First-principles data

Within PBEsol on HSE06 geometries, a Tc atom occupying a Zr lattice site (TcZr) in monoclinic ZrO2 (charge -3, spin 1, about C1 symmetry, nucleus: Zr with 7 O at 2.05 to 2.29 Å, 3.19 Å from the atom with the most spin) (remark: not checked against measurements; this charge is never the stable one; the ground state is unsure) is found to have a C_Q(⁹¹Zr) of -25.8 MHz.
Within r2SCAN molecular dynamics, one impact of a neutral 50 eV Ar atom on rearranged form of bare β-Si3N4(0001) (incident at 55° from the normal, on a line that passes 0.82 Å from N 0.5 Å below the top and 1.53 Å from Si 1.9 Å below the top, slab at 0 K) (remark: not checked against measurements; one trajectory, not a mean) is found to have a number of ruptured slab bonds left unhealed between the remaining atoms after relaxation of 8 and a number of new slab bonds among the atoms that stay, after relaxing of 5.
An O atom (bonded to 3 In and 1 Zn at 2.12 to 2.20 Å) in non-crystalline In–Ga–Zn oxide with [In]:[Ga]:[Zn] = 5:1:6 (defect-free quenched configuration #5) was studied in r2SCAN meta-GGA (remark: such values missed their lab check; a learned potential made the glass), where its ¹⁷O quadrupolar coupling constant C_Q equals 4.10 MHz and its EFG asymmetry parameter η equals 0.45.
Within r2SCAN meta-GGA, an O atom (bonded to 2 In and 1 Ga; 3.32 Å from the defect) at an O vacancy holding one H (charge -1; as H on metal; the missing O was bonded to 2 In and 1 Ga; nearest metals Ga at 1.9 Å, In at 2.2 Å, In at 2.3 Å, In at 3.0 Å and In at 3.6 Å) in a-In-Ga-O (cation ratio In:Ga = 2:1) (remark: not checked against measurements; a learned potential made the glass; it may ionize in a larger cell; metals trap two of the electrons, and in HSE06 such forms are almost never as stable as charge +1; includes a lasting rearrangement of the glass; without the cell's charged background, about 0.2 eV higher per unit of positive charge; with the core hole its sign may differ) is found to have an initial-state contribution to the O 1s binding energy shift from the average over O atoms in the defect-free film of 0.06 eV and a defect-induced initial-state shift in the O 1s binding energy of the same atom of 0.14 eV.
Within harmonic transition-state theory on optB88-vdW//rev-vdW-DF2, the reaction Ti(NH3)CpCl* → Ti(NH3)(Cp)* + Cl* on N/Ti-terminated TiN(100) (remark: the same calculation in rev-vdW-DF2 missed its lab check on barriers; a lower minimum than the products' lies just after the saddle) is found to have a log10 of the reverse reaction rate per site in s⁻¹ at unit coverages and 300 °C of 12.7.
Within HSE06 on r2SCAN geometries, Be-doped AlSb (F-43m, 6.25% of Al sites substituted, 1.1×10²¹ cm⁻³) (without spin-orbit coupling, r2SCAN+rVV10 cell size and shape kept as before doping, periodically spaced neutral dopants) (remark: this method missed its lab check) is found to have a hole conductivity effective mass of 0.431 mₑ and a bare plasma frequency ω_p of 1.85 eV.
Within r2SCAN meta-GGA, a Ga atom (bonded to 4 O; 3.44 Å from the defect) at interstitial H (charge -1; as H on metal; nearest metals Zn at 1.8 Å, In at 1.8 Å, In at 2.7 Å, Zn at 3.3 Å and Zn at 3.3 Å) in non-crystalline In–Ga–Zn oxide with [In]:[Ga]:[Zn] = 3:2:1 (remark: not checked against measurements; a learned potential made the glass; usually not the lowest form at this charge; without the cell's charged background, about 0.2 eV higher per unit of positive charge; with the core hole its sign may differ) is found to have an initial-state contribution to the Ga 1s binding energy shift from the average over Ga atoms in the defect-free film of 0.17 eV and a defect-induced initial-state shift in the Ga 1s binding energy of the same atom of 0.22 eV.
Within r2SCAN with a full core hole, an O atom (neighbours In at 2.14 Å (which has 5 O), In at 2.20 Å (6 O), In at 2.26 Å (6 O), In at 2.27 Å (5 O); 3.6 Å from the defect) at an O vacancy (charge +2; the missing O was bonded to 3 In; nearest metals In at 2.3 Å, In at 2.4 Å, In at 2.8 Å, In at 3.6 Å and In at 3.6 Å) in non-crystalline In–Ga–Zn oxide with [In]:[Ga]:[Zn] = 4:1:1 (1 eV broadening, energies calibrated against the measured ZnO peak) (remark: such values missed their lab check; a learned potential made the glass; includes a lasting rearrangement of the glass) is found to have an O K-edge onset energy (σ = 0.25 Mb) of 531.33 eV, an E_centroid (O K-edge XAS, 528–548 eV) of 537.89 eV, an O K-edge XANES peak energy (peak 1 of 2) of 532.9 eV and an O K-edge photoabsorption peak location (no. 2 of 2) of 537.7 eV.
interstitial oxygen in amorphous indium gallium zinc oxide (In:Ga:Zn = 3:1:1) (avg. over sites) was studied in HSE06 + transition-state theory with r2SCAN prefactors (remark: a learned potential made the glass; not checked against measurements; it may sooner change its charge at most sites; a lower hop is often missed), where its log10 of the excess oxide-ion jump frequency per second via the lowest-barrier path, q = -2, at 100 °C equals 0.8, its log10 of the excess oxide-ion jump frequency per second via the lowest-barrier path, q = -2, at 250 °C equals 4.3 and its log10 of the excess oxide-ion jump frequency per second via the lowest-barrier path, q = -2, at 400 °C equals 6.2.
(0001) intrinsic stacking fault of type I2 with an F interstitial in hexagonal Zr [P6_3/mmc] was studied in r2SCAN meta-GGA, where its nearest-neighbour distance of F at the lowest-energy site in the fault equals 2.369 Å, its distance between F and its closest neighboring atom, far from the fault equals 2.358 Å and its relaxation volume far from the fault equals 6.0 Å^3.
Ni(CH2CHCH2)2(ad) → Ni(CH2CHCH2)(CH2CHCH)(ad) + H(ad) on Ni/Si-terminated NiSi(111) precovered with CH2CHCH2 at 1.7 × 10¹⁴ cm⁻² (surface cell area 1.16 nm²) was studied in r2SCAN+rVV10//rev-vdW-DF2 (remark: the same calculation in rev-vdW-DF2 missed its lab check on clean surfaces' barriers; the layer rearranges into a higher form than its reference, and a lower one may exist; it binds differently on the clean surface), where its ΔE_TS relative to the clean surface (gas-phase reference for both) equals 0.74 eV.
Within r2SCAN meta-GGA, W_Si at the Si core of the basal-plane 90° Shockley partial dislocation in hexagonal SiC [P6_3mc] (4H polytype, Burgers vector 1/3⟨1-100⟩, line along ⟨11-20⟩, glide plane (0001), core structure: glide set, with the single-period reconstruction, one defect per 12.3 Å of line) is found to have a d_NN(W), bulk, q = +1 of 1.98 Å, a Löwdin atomic charge on W in the bulk (q = +1) of 1.18 e and a Hirshfeld magnetic moment of W in the bulk in charge state +1 of 0.67 μB.